When Li12FeCr3Ti4O20 (space group No. 6) is calculated with r2SCAN+U, the enthalpy of formation is -2.63 eV/atom. We ran r²SCAN on Rh2Si3Bi (space group No. 1) and found that its enthalpy of formation is -0.51 eV/atom. When FeCuC (space group No. 156) is calculated with r²SCAN, the enthalpy of formation is 0.58 eV/atom. When SrGa2S4 (space group No. 40) is calculated with r²SCAN, the enthalpy of formation is -1.37 eV/atom. When Sn3O2 (space group No. 10) is calculated with r2SCAN+rVV10, the enthalpy of formation is -1.08 eV/atom. We ran r²SCAN on La3Zr5Ta2 (space group Pm) and found that its enthalpy of formation is 0.04 eV/atom. When K6CaSi8 (space group No. 205) (spin polarization neglected) is calculated with r²SCAN, the enthalpy of formation is -0.13 eV/atom. We ran r²SCAN on HfV2C (space group No. 129) and found that its enthalpy of formation is -0.49 eV/atom. We ran r²SCAN on Li14Rh3Be2H11 (space group No. 107) and found that its enthalpy of formation is -0.41 eV/atom. When LiBaBiIrO6 (space group Cm) is calculated with HSE, the enthalpy of formation is -1.47 eV/atom. We ran r2SCAN+rVV10 on NiPtTaTe2 (space group No. 62) and found that its enthalpy of formation is -0.43 eV/atom. When Y2CrMnC4 (space group Pmn21) is calculated with r²SCAN, the enthalpy of formation is -0.15 eV/atom.